First-principles data

Mn<sub>2</sub>GeCl<sub>6</sub> [C2/m], collinear uudd ordering
functional: OFR2
largest spin moment on one atom: 4.479 μB
energy relative to the parallel start: -6.132 meV per Mn atom

FeMnYSi<sub>2</sub> [F222], at 3 GPa
functional: DFT-LDA
density of states within about 0.4 eV of the Fermi level: 0.855 states/eV per atom
spin polarisation near the Fermi level: -29.90 %
largest spin moment on one atom: 1.630 μB

SiCl<sub>3</sub> [R-3], +2.25% shear, axes [1-100] and [11-20]
functional: r2SCAN+D3(BJ)
remark: doubtful
hole mass (harmonic mean over directions): 2.321 m_e

Al<sub>2</sub>SeS [P2<sub>1</sub>/m], lattice fixed to that of Ga<sub>2</sub>SeS
functional: r2SCAN meta-GGA
hole mass (harmonic mean over directions): 0.563 m_e

AlFeRu<sub>2</sub> [Fm-3m], -1.6% (110) biaxial strain
functional: MACE-MPA-0 (machine-learned potential)
remark: not the ground state
volume: 13 Å³ per atom

ScGaIn<sub>4</sub>N<sub>6</sub> [P3]
functional: LAK
hole mass (harmonic mean over directions): 0.549 m_e

Ta<sub>2</sub>Mg<sub>2</sub>O<sub>7</sub> [C2/m], -0.5% axial strain in the [100] direction
functional: r2SCAN meta-GGA
longest distance from Mg to its first shell of neighbours: 2.268 Å
mean transverse strain: 0.234 %

Sc<sub>2</sub>CoO [R-3m]
functional: r2SCAN meta-GGA
volume: 14 Å³ per atom